Computed values

Compound, Space group, Theory, Result, experiment
lithium hydride (Li3H2), "R-3m, no. 166", vdW-DF3-opt2, theoretical density 0.76 g cm⁻³; decomposition energy ΔEd (compound minus competing phases) 34 meV/atom; Fermi-level density of states 0.12 per eV per atom, -
sodium lanthanum titanium oxide (NaLaTi2O6), "R32, no. 155", DFT (r2SCAN), theoretical density 5.10 g cm⁻³; cohesive energy 6.45 eV/atom, -
ThCO4, "I41/amd, no. 141", DFT (r2SCAN), theoretical density 7.31 g cm⁻³; decomposition energy ΔEd (compound minus competing phases) 255 meV/atom; cohesive energy 6.73 eV/atom, -
Th2SbN2, I4/mmm, r2SCAN+rVV10, theoretical density 9.07 g cm⁻³; cohesive energy 6.79 eV/atom; Fermi-level density of states 0.18 per eV per atom, "density = 9.17 g/cm³ (U2N2Sb type, X-ray density)"
AuPO3, C2221, vdW-DF3-opt2, theoretical density 6.00 g cm⁻³; decomposition energy ΔEd (compound minus competing phases) 57 meV/atom, -
intermetallic Y2ReTc3, "P63/mmc, no. 194", DFT (PBEsol), theoretical density 10.14 g cm⁻³; Fermi-level density of states 1.12 per eV per atom, -
sodium beryllium phosphide (NaBe4P3), "P-3m1, no. 164", r2SCAN+rVV10, theoretical density 2.15 g cm⁻³; decomposition energy ΔEd (compound minus competing phases) 82 meV/atom; cohesive energy 3.78 eV/atom, -
La2Rh3Zn, R-3m, DFT (r2SCAN), theoretical density 9.54 g cm⁻³; decomposition energy ΔEd (compound minus competing phases) -13 meV/atom; cohesive energy 5.02 eV/atom; Fermi-level density of states 0.49 per eV per atom, -